Relaxed structures from a DFT study of randomly placed W atoms on Al sites in RuAl (Pm-3m); 6.1 per 100 lattice sites, or 12% of the Al sites

They can include metastable forms, forms that only their symmetry keeps from distorting, and reference structures, such as a clean host or a free molecule. Many lattices were held, and may come from another functional. Learned potentials proposed many of the starting structures, and made any amorphous part.

A periodic cell (93 Al, 106 Ru and 13 W atoms), relaxed in PBEsol with the lattice free:
212
Lattice="-0.001 -11.9593 5.9783 2.9915 -5.9803 -11.958 14.9576 2.9911 2.989" pbc="T T T"
W 4.477 -7.469 -10.459
Al 10.456 -4.497 -10.437
Ru 2.989 -11.949 -8.964
Ru 2.983 -8.973 -8.975
Ru 5.979 -8.983 -8.971
Ru 2.973 -5.989 -8.961
Ru 11.972 -5.986 -8.988
Ru 5.96 -5.995 -8.944
Ru 8.975 -5.99 -8.94
W 4.444 -13.416 -7.459
Al 4.459 -10.437 -7.464
Al 10.499 -10.436 -7.471
Al 7.48 -7.487 -7.467
Al 10.518 -7.483 -7.481
Al 13.465 -7.477 -7.481
Al 4.448 -4.501 -7.464
Al 7.497 -4.489 -7.484
Al 10.514 -4.5 -7.478
Al 13.451 -4.498 -7.481
Al 16.435 -4.504 -7.489
Al 7.491 -10.454 -7.447
Al 4.451 -7.504 -7.444
Ru 2.997 -14.951 -5.979
Ru 5.981 -14.95 -5.979
Ru 2.989 -11.955 -5.968
Ru 8.972 -11.957 -5.972
Ru 11.967 -11.958 -5.962
Ru 5.986 -11.95 -5.981
Ru 2.973 -8.988 -5.971
Ru 5.976 -8.98 -5.992
Ru 8.983 -8.972 -5.981
Ru 11.979 -8.976 -5.969
Ru 14.974 -8.962 -5.987
Ru 2.986 -5.984 -5.982
Ru 5.97 -5.979 -5.988
Ru 8.984 -5.988 -5.987
Ru 11.969 -5.988 -5.978
Ru 14.971 -5.973 -5.993
Ru 3.001 -2.977 -5.988
Ru 5.986 -2.996 -5.984
Ru 8.969 -2.996 -5.972
Ru 11.972 -2.992 -5.972
Ru 14.965 -2.996 -5.98
Al 7.489 -16.48 -4.457
Al 4.486 -16.448 -4.469
W 7.456 -13.476 -4.458
Al 13.483 -13.454 -4.493
Al 4.477 -13.445 -4.464
Al 10.467 -13.444 -4.454
Al 4.48 -10.447 -4.466
Al 7.477 -10.431 -4.461
Al 10.476 -10.445 -4.493
Al 13.482 -10.429 -4.491
Al 16.422 -10.441 -4.47
Al 4.474 -7.49 -4.483
Al 7.461 -7.503 -4.502
Al 10.482 -7.477 -4.498
Al 13.489 -7.458 -4.504
Al 16.426 -7.477 -4.47
W 7.462 -4.582 -4.516
Al 1.494 -4.472 -4.478
Al 4.452 -4.486 -4.485
Al 10.491 -4.499 -4.492
Al 13.466 -4.522 -4.487
Al 16.445 -4.499 -4.469
Al 10.485 -1.505 -4.507
Al 13.481 -1.523 -4.479
Al 16.437 -1.481 -4.441
Ru 2.986 -14.966 -2.997
Ru 5.974 -14.968 -2.978
Ru 8.977 -14.942 -2.979
Ru 11.976 -14.943 -3.012
Ru 14.96 -14.948 -3.001
Ru 17.934 -14.939 -2.991
Ru 2.989 -11.968 -2.992
Ru 5.991 -11.957 -2.994
Ru 14.952 -11.955 -2.982
Ru 8.986 -11.949 -2.991
Ru 11.981 -11.95 -2.999
Ru 2.976 -8.966 -2.976
Ru 5.983 -8.963 -2.977
Ru 8.992 -8.959 -2.988
Ru 11.98 -8.954 -2.99
Ru 14.957 -8.965 -2.974
Ru 2.991 -5.979 -2.982
Ru 5.981 -5.98 -2.978
Ru 8.978 -5.984 -2.999
Ru 11.962 -5.992 -2.99
Ru 14.957 -5.98 -2.983
Ru 3.008 -2.977 -2.968
Ru 6.001 -2.991 -2.997
Ru 8.971 -2.987 -3.008
Ru 11.961 -2.992 -2.991
Ru 14.95 -3.003 -2.995
Al 7.485 -13.452 -1.501
Al 10.493 -13.452 -1.503
Al 13.442 -13.47 -1.5
W 16.397 -13.455 -1.46
Al 4.487 -13.443 -1.51
Al 1.475 -10.481 -1.526
Al 7.496 -10.463 -1.513
Al 13.479 -10.458 -1.494
Al 16.448 -10.454 -1.481
Al 4.455 -10.447 -1.518
W 10.531 -10.419 -1.506
Al 1.476 -7.468 -1.517
Al 4.469 -7.484 -1.518
Al 7.495 -7.486 -1.507
Al 10.482 -7.464 -1.468
Al 13.471 -7.46 -1.487
Al 16.432 -7.459 -1.47
Al 1.476 -4.482 -1.529
Al 4.479 -4.5 -1.524
Al 7.5 -4.488 -1.505
Al 10.478 -4.518 -1.486
Al 13.463 -4.497 -1.502
Al 16.452 -4.478 -1.491
W 10.507 -1.551 -1.466
Al 1.487 -1.494 -1.533
Al 4.494 -1.478 -1.48
Al 7.484 -1.472 -1.499
Al 13.494 -1.497 -1.507
Ru 2.987 -11.952 -0.006
Ru 5.976 -11.951 -0.022
Ru 8.982 -11.964 -0.007
Ru 11.98 -11.963 0.005
Ru 14.942 -11.959 0.004
Ru 2.972 -8.965 0.006
Ru 5.98 -8.974 -0.005
Ru 8.974 -8.974 0.008
Ru 11.976 -8.962 0.006
Ru 14.942 -8.978 0.007
Ru 2.994 -5.972 0.01
Ru 5.975 -5.978 -0.009
Ru 8.956 -5.978 -0.004
Ru 11.975 -5.975 -0.003
Ru 14.953 -5.969 0.005
Ru 2.988 -2.989 -0.007
Ru 5.99 -2.994 -0.024
Ru 8.965 -2.98 -0.016
Ru 11.977 -2.992 -0.005
Ru 14.945 -2.991 -0.011
Ru 2.973 0.003 0.002
Ru 5.995 0.008 -0.005
Ru 8.995 0.014 -0.015
Ru 11.969 -0.006 -0.008
Ru 14.935 0.009 0.006
Al 1.494 -13.48 1.496
Al 4.462 -13.458 1.495
W 7.426 -13.426 1.477
W 1.462 -10.52 1.478
Al 4.485 -10.49 1.476
Al 7.477 -10.453 1.475
Al 10.482 -10.471 1.474
Al 13.452 -10.462 1.486
Al 16.452 -10.465 1.492
Al 1.479 -7.463 1.495
W 4.5 -7.514 1.453
Al 7.476 -7.453 1.483
Al 10.471 -7.453 1.486
Al 13.483 -7.437 1.491
Al 1.474 -4.488 1.488
Al 7.486 -4.49 1.502
Al 10.483 -4.488 1.478
Al 13.471 -4.484 1.502
W 4.508 -4.4 1.453
Al 4.504 -1.455 1.499
Al 7.472 -1.492 1.509
Al 10.466 -1.506 1.51
Al 13.469 -1.52 1.5
Al 10.47 1.469 1.52
Al 13.46 1.479 1.519
Ru 8.992 -11.964 2.982
Ru 11.958 -11.963 2.986
Ru 2.995 -11.939 2.995
Ru 5.983 -11.945 2.98
Ru 14.94 -11.947 2.978
Ru 2.989 -8.959 2.998
Ru 5.985 -8.964 2.999
Ru 8.972 -8.98 2.986
Ru 11.967 -8.969 2.973
Ru 14.938 -8.973 2.988
Ru 3.001 -5.971 2.992
Ru 5.969 -5.974 2.992
Ru 8.965 -5.984 2.993
Ru 11.964 -5.981 2.983
Ru 14.971 -5.979 3.002
Ru 5.975 -3.003 2.99
Ru 8.975 -3.004 2.969
Ru 11.964 -2.994 2.971
Ru 14.972 -2.988 2.991
Ru 11.971 -0.004 2.972
Ru 14.97 0.01 2.984
Al 1.477 -10.483 4.487
Al 4.488 -10.459 4.5
Al 7.488 -10.49 4.484
Al 13.478 -10.469 4.479
W 10.521 -10.402 4.502
Al 4.497 -7.467 4.499
W 7.522 -7.458 4.509
Al 13.436 -7.463 4.468
Al 10.491 -7.443 4.484
Al 10.484 -4.472 4.48
Al 13.448 -4.477 4.476
Al 13.442 -1.496 4.454
Ru 5.991 -8.968 5.982
Ru 8.969 -8.971 5.985
Ru 11.971 -8.982 5.987
Ru 14.928 -8.96 5.992
Ru 11.973 -5.976 5.987
Ru 14.958 -5.972 5.987
Al 13.449 -7.439 7.477

A periodic cell (93 Al, 106 Ru and 13 W atoms), relaxed in PBEsol with the lattice free:
212
Lattice="-2.994 5.9781 -11.9582 2.9967 -11.9635 -5.9835 -14.9595 -2.9844 -0.0005" pbc="T T T"
Al -7.469 -4.505 -16.454
Al -1.472 -4.512 -16.451
Al -13.496 -7.48 -16.43
Al -10.496 -7.48 -16.426
Al -7.481 -7.463 -16.421
Al -4.454 -7.477 -16.422
Al -4.458 -4.507 -16.447
Ru -8.982 -5.974 -14.957
Ru -5.974 -5.975 -14.965
Ru -2.972 -5.97 -14.958
Ru -14.981 -2.973 -14.956
Ru -11.98 -2.989 -14.975
Ru -8.966 -2.99 -14.977
Ru -5.958 -2.978 -14.975
Ru -2.973 -2.982 -14.957
Ru -11.966 -8.967 -14.941
Ru -8.978 -8.965 -14.941
Ru -14.988 -5.974 -14.945
Ru -11.984 -5.959 -14.949
Ru -0.001 -5.993 -14.939
Al -13.468 -10.487 -13.472
Al -10.47 -10.472 -13.454
W -13.498 -7.46 -13.47
Al -10.487 -7.453 -13.464
Al -13.496 -4.455 -13.475
Al -10.475 -4.478 -13.469
Al -7.473 -4.473 -13.475
Al -4.472 -4.5 -13.457
W -10.486 -1.56 -13.474
Al -13.494 -1.514 -13.466
Al -7.47 -1.516 -13.466
Al -4.448 -7.453 -13.44
Al -1.503 -7.487 -13.44
W -7.456 -7.442 -13.437
Al -1.497 -4.508 -13.442
Al -16.448 -1.485 -13.44
W -4.449 -1.532 -13.37
Al -1.477 -1.478 -13.444
W -7.475 1.519 -13.433
Al -4.459 1.498 -13.433
Ru -11.964 -8.962 -11.969
Ru -8.987 -8.955 -11.963
Ru -5.992 -8.96 -11.962
Ru 0.005 -8.972 -11.95
Ru -14.965 -5.972 -11.955
Ru -5.988 -5.956 -11.963
Ru -2.984 -5.961 -11.951
Ru 0.018 -5.989 -11.964
Ru -11.971 -5.95 -11.956
Ru -8.989 -5.947 -11.962
Ru -11.978 -2.992 -11.96
Ru -8.969 -2.994 -11.963
Ru -5.983 -2.999 -11.962
Ru -2.965 -3 -11.95
Ru -14.947 0.003 -11.961
Ru -11.965 -0.007 -11.961
Ru -8.978 -0.009 -11.954
Ru -5.991 -0.005 -11.959
Ru -14.966 3 -11.952
Ru -5.982 2.985 -11.962
Ru -2.999 -8.978 -11.94
Ru -14.972 -2.983 -11.946
Ru -2.995 -0.003 -11.947
Ru -11.969 2.995 -11.943
Ru -8.976 2.993 -11.947
Ru -2.984 2.969 -11.947
Ru -2.987 5.962 -11.944
Al -13.444 -10.464 -10.481
Al -10.472 -10.491 -10.462
Al -7.477 -10.479 -10.482
Al -4.48 -10.474 -10.486
Al -13.481 -7.468 -10.457
Al -7.484 -7.457 -10.472
Al -4.477 -7.452 -10.485
Al -1.495 -7.474 -10.473
W -10.512 -7.433 -10.461
Al -13.476 -1.51 -10.455
Al -16.463 1.492 -10.458
Al -13.486 1.5 -10.469
Al -13.498 -4.469 -10.442
Al -7.477 -4.498 -10.421
Al -4.469 -4.482 -10.429
Al -1.471 -4.518 -10.428
Al -10.474 -4.436 -10.427
Al -16.45 -1.482 -10.424
Al -10.472 -1.531 -10.429
Al -7.474 -1.512 -10.447
Al -4.477 -1.511 -10.416
Al -1.501 -1.483 -10.429
W -10.48 1.481 -10.417
Al -7.455 1.508 -10.436
Al -4.484 1.496 -10.435
Al -4.474 4.461 -10.446
Ru -11.963 -11.954 -8.978
Ru -8.97 -11.97 -8.979
Ru -5.972 -11.97 -8.972
Ru -11.95 -8.962 -8.989
Ru -8.974 -8.97 -8.984
Ru -5.99 -8.982 -8.975
Ru -2.998 -8.993 -8.957
Ru 0.016 -8.985 -8.966
Ru -14.952 -5.976 -8.974
Ru -11.975 -5.958 -8.974
Ru -8.987 -5.99 -8.974
Ru -5.99 -6.005 -8.974
Ru -2.99 -6.004 -8.963
Ru 0.033 -6.006 -8.97
Ru -14.964 -2.979 -8.958
Ru -11.983 -2.984 -8.957
Ru -8.968 -2.989 -8.96
Ru -5.99 -2.995 -8.965
Ru -2.976 -2.997 -8.959
Ru -14.943 0.016 -8.978
Ru -11.978 0.006 -8.981
Ru -8.969 0.005 -8.979
Ru -5.992 -0.001 -8.964
Ru -2.994 0.005 -8.95
Ru -8.975 3.005 -8.966
Ru -5.991 2.993 -8.962
Ru -2.995 2.993 -8.958
Al -10.489 -13.458 -7.479
Al -13.445 -10.47 -7.475
Al -10.504 -10.477 -7.471
W -7.571 -10.478 -7.468
W -4.514 -10.485 -7.496
W -1.404 -10.47 -7.496
Al 1.565 -10.488 -7.48
Al -13.444 -7.458 -7.495
Al -10.479 -7.461 -7.463
Al -7.478 -7.459 -7.469
Al -4.489 -7.453 -7.48
Al -1.49 -7.466 -7.504
Al -13.488 -4.47 -7.459
Al -10.471 -4.469 -7.47
Al -7.476 -4.503 -7.47
Al -4.501 -4.49 -7.503
Al -1.474 -4.509 -7.509
Al -13.484 -1.491 -7.459
Al -10.472 -1.5 -7.463
Al -7.472 -1.505 -7.469
Al -4.489 -1.502 -7.5
Al -1.485 -1.503 -7.487
Al -10.466 1.48 -7.463
Al -7.481 1.51 -7.473
Al -4.495 1.51 -7.476
Al -1.48 1.522 -7.488
Ru -11.977 -11.961 -5.972
Ru -8.981 -11.974 -5.969
Ru -5.99 -11.973 -5.984
Ru -2.986 -11.963 -6
Ru 0.018 -11.97 -5.997
Ru -11.966 -8.957 -6.002
Ru -8.975 -8.969 -5.986
Ru -5.964 -8.986 -5.993
Ru -2.98 -8.983 -5.99
Ru 0.014 -8.974 -5.974
Ru -11.972 -5.967 -5.991
Ru -8.985 -5.985 -5.974
Ru -5.97 -5.988 -5.966
Ru -2.981 -5.989 -5.969
Ru 0.015 -5.985 -5.994
Ru -14.983 -2.985 -5.99
Ru -11.985 -2.985 -5.984
Ru -8.968 -2.993 -5.979
Ru -5.98 -2.997 -5.976
Ru -2.978 -3.009 -5.991
Ru -0.005 -3.012 -5.996
Ru -14.963 0.028 -5.991
Ru -11.974 0.016 -5.989
Ru -8.966 0.009 -5.984
Ru -5.975 -0.001 -5.977
Ru -2.972 0.005 -5.985
W -4.448 -1.514 -4.571
Al -10.506 -10.465 -4.504
Al -7.486 -10.453 -4.5
Al -13.459 -7.464 -4.522
Al -10.501 -7.459 -4.489
Al -7.488 -7.467 -4.512
Al -4.484 -7.463 -4.48
W -1.448 -7.447 -4.527
Al 1.531 -7.444 -4.497
Al -13.475 -4.487 -4.504
Al -10.485 -4.465 -4.513
Al -7.487 -4.49 -4.502
Al -4.486 -4.49 -4.505
Al -1.478 -4.476 -4.499
Al -13.505 -1.49 -4.524
Al -10.487 -1.498 -4.528
Al -7.487 -1.499 -4.528
Al -1.445 -1.516 -4.509
Al -4.481 1.507 -4.503
Al -1.476 1.511 -4.499
Ru -11.975 -5.97 -2.997
Ru -8.976 -5.977 -2.983
Ru -5.977 -5.971 -2.974
Ru -2.978 -5.974 -2.983
Ru -0.007 -5.989 -2.991
Ru -14.96 -2.997 -3.004
Ru -11.987 -2.971 -3.005
Ru -8.976 -2.981 -2.989
Ru -5.974 -2.979 -2.993
Ru -2.976 -3.001 -2.998
Ru 0.008 -3.015 -2.993
Ru -5.977 -0.013 -3
Ru -2.977 -0.021 -3.011
Al -13.487 -4.482 -1.491
W -10.525 -4.466 -1.526
Al -7.495 -4.479 -1.495
Al -10.492 -1.497 -1.505
Al -7.479 -1.51 -1.499
Al -4.464 -1.492 -1.5
Al -1.464 -1.508 -1.492

A periodic cell (93 Al, 106 Ru and 13 W atoms), relaxed in PBEsol with the lattice free:
212
Lattice="-0.0033 -5.9863 11.955 -8.9772 8.9724 5.9765 -11.968 -8.9742 -2.9829" pbc="T T T"
Al -10.462 -7.463 -1.5
Al -13.441 -7.447 -1.496
Ru -11.969 -8.962 0.013
Ru -14.959 -5.984 0.016
Ru -11.954 -5.967 0
Ru -8.988 -5.983 -0.008
Ru -8.986 -2.994 0.004
Ru -5.992 -3.003 0.014
Al -10.438 -7.484 1.525
W -13.394 -7.399 1.525
Al -16.467 -4.452 1.503
Al -10.485 -4.48 1.542
Al -7.529 -4.519 1.51
Al -4.483 -4.515 1.527
Al -13.46 -4.449 1.516
Al -13.448 -1.498 1.493
Al -10.471 -1.478 1.531
Al -7.526 -1.495 1.51
Al -4.488 -1.495 1.494
Al -1.475 -1.499 1.487
Al -4.49 1.53 1.478
Ru -11.981 -8.975 3
Ru -9.002 -8.994 2.998
Ru -14.965 -5.994 2.995
Ru -11.97 -5.981 3.012
Ru -9.001 -5.984 2.998
Ru -6.006 -5.985 2.979
Ru -17.95 -2.991 2.996
Ru -14.954 -2.994 2.994
Ru -11.969 -2.99 3.001
Ru -8.978 -2.989 2.986
Ru -5.997 -2.988 2.966
Ru -2.985 -2.969 2.983
Ru -17.947 -0.013 2.996
Ru -14.972 -0.004 2.996
Ru -11.982 0.013 2.998
Ru -8.965 0.022 2.981
Ru -5.973 0.009 2.971
Ru -2.986 0.017 3.004
Ru -8.979 2.999 2.99
Ru -5.992 2.997 2.987
Al -4.516 -4.508 4.448
Al -13.471 -10.462 4.505
Al -10.459 -10.485 4.508
Al -13.468 -7.475 4.527
Al -10.444 -7.474 4.516
Al -7.496 -7.496 4.474
Al -16.459 -4.456 4.509
Al -13.458 -4.455 4.513
Al -10.448 -4.454 4.513
Al -7.502 -4.495 4.47
W -4.56 -1.551 4.463
Al -19.442 -1.519 4.469
Al -16.442 -1.533 4.502
Al -13.457 -1.5 4.492
Al -10.471 -1.481 4.486
Al -7.531 -1.483 4.466
W -1.404 -1.543 4.468
W -16.459 1.449 4.512
Al -13.466 1.445 4.506
Al -10.467 1.474 4.5
Al -7.506 1.486 4.503
W -4.576 1.562 4.502
W -13.46 4.406 4.525
Al -10.454 4.479 4.503
Al -7.477 4.49 4.498
Ru -2.995 -0.005 5.949
Ru -11.967 -11.982 5.984
Ru -14.963 -8.984 5.972
Ru -11.969 -8.975 5.967
Ru -8.968 -8.989 5.987
Ru -14.962 -5.969 5.965
Ru -11.968 -5.971 5.964
Ru -8.964 -5.977 5.986
Ru -5.985 -5.966 5.991
Ru -17.957 -2.979 5.984
Ru -14.955 -2.975 5.998
Ru -11.968 -2.974 5.987
Ru -8.962 -2.981 5.987
Ru -6 -2.984 5.973
Ru -3.002 -2.983 5.962
Ru -17.974 -0.013 5.97
Ru -14.971 -0.005 5.998
Ru -11.972 -0.004 6
Ru -8.966 -0.009 5.993
Ru -5.971 -0.01 5.972
Ru -14.973 2.984 5.994
Ru -11.971 2.976 5.986
Ru -8.975 2.981 5.971
Ru -5.984 2.989 5.996
Ru -11.984 5.97 5.986
Ru -8.991 5.983 5.98
Al -10.489 -10.463 7.434
Al -16.483 -7.471 7.44
Al -10.463 -7.46 7.437
Al -7.492 -7.49 7.446
Al -13.457 -10.458 7.461
Al -13.461 -7.471 7.452
Al -4.503 -7.492 7.453
Al -16.465 -4.486 7.472
Al -13.462 -4.496 7.473
Al -10.49 -4.467 7.458
Al -7.526 -4.489 7.477
W -4.522 -4.477 7.477
Al -1.474 -4.474 7.475
Al -19.424 -1.524 7.5
Al -16.466 -1.509 7.494
Al -13.448 -1.511 7.504
Al -10.472 -1.498 7.49
Al -7.513 -1.505 7.501
Al -4.487 -1.492 7.504
Al -16.495 1.471 7.512
Al -13.462 1.485 7.501
Al -10.445 1.472 7.501
Al -7.507 1.501 7.5
Al -4.491 1.497 7.508
Al -10.442 4.449 7.479
Al -7.485 4.491 7.466
Ru -14.965 -8.959 8.945
Ru -5.993 -3.013 8.95
Ru -5.994 -0.017 8.939
Ru -5.979 3.001 8.944
Ru -11.955 -14.941 8.976
Ru -11.951 -11.951 8.973
Ru -8.965 -11.971 8.957
Ru -11.958 -8.968 8.956
Ru -8.972 -8.989 8.956
Ru -5.971 -8.972 8.998
Ru -17.954 -5.99 8.974
Ru -14.971 -6.002 8.95
Ru -11.963 -5.993 8.952
Ru -8.974 -5.991 8.964
Ru -5.982 -6.008 8.975
Ru -2.99 -6.004 8.969
Ru -17.949 -3.002 8.991
Ru -14.964 -3.008 8.968
Ru -11.979 -3.007 8.987
Ru -8.985 -3.009 8.986
Ru -2.99 -3.015 8.958
Ru -14.966 -0.009 8.957
Ru -11.976 -0.005 8.991
Ru -8.971 -0.014 8.994
Ru -11.967 2.994 8.971
Ru -8.964 3.003 8.984
Ru -8.968 5.983 8.963
Al -10.457 -10.454 10.443
W -13.468 -10.385 10.435
Al -16.458 -7.497 10.446
Al -13.494 -4.524 10.447
Al -7.473 -4.492 10.448
Al -13.49 -1.504 10.447
Al -10.483 -1.508 10.434
Al -13.492 1.498 10.437
Al -10.465 1.491 10.417
Al -7.454 1.509 10.433
Al -10.468 4.465 10.445
Al -7.444 4.495 10.446
Al -7.489 -10.475 10.474
Al -13.463 -7.453 10.457
Al -10.503 -7.469 10.458
W -7.597 -7.49 10.481
W -4.469 -7.438 10.507
Al -19.415 -4.509 10.469
Al -16.445 -4.506 10.458
Al -10.49 -4.505 10.45
Al -4.507 -4.46 10.478
Al -1.491 -4.48 10.47
Al -16.437 -1.486 10.453
Al -7.466 -1.502 10.453
Al -4.502 -1.495 10.457
Ru -14.959 -8.991 11.949
Ru -11.984 -3.001 11.949
Ru -8.983 -3.002 11.942
Ru -8.976 -0.004 11.94
Ru -5.994 0.005 11.937
Ru -11.949 -8.979 11.962
Ru -17.964 -6.001 11.973
Ru -14.976 -6.018 11.964
Ru -11.966 -5.988 11.956
Ru -8.984 -5.969 11.954
Ru -6.001 -6.007 11.961
Ru -2.987 -5.978 11.971
Ru -17.937 -2.999 11.959
Ru -14.956 -3.006 11.962
Ru -5.998 -3.005 11.954
Ru -2.976 -2.981 11.963
Ru -14.946 0.004 11.967
Ru -11.951 0.011 11.969
Ru -11.973 3.009 11.956
Ru -8.973 2.992 11.953
Ru -8.981 5.968 11.968
W -19.417 -4.489 13.431
Al -16.443 -4.512 13.425
Al -13.473 -4.518 13.437
Al -7.503 -4.462 13.446
W -10.447 -1.591 13.404
Al -16.448 -1.499 13.425
Al -13.473 -1.502 13.421
Al -7.477 -1.479 13.428
Al -4.517 -1.48 13.418
W -10.441 1.515 13.385
Al -7.46 1.484 13.441
Al -16.466 -7.495 13.463
Al -10.49 -4.519 13.46
Ru -14.964 -2.993 14.948
Ru -11.985 -2.99 14.945
Ru -11.976 -0.006 14.948
Ru -9.006 -0.005 14.92
Ru -5.996 -0.004 14.941
Ru -8.987 2.976 14.943
Al -7.49 1.458 16.443
Al -10.446 1.48 16.466
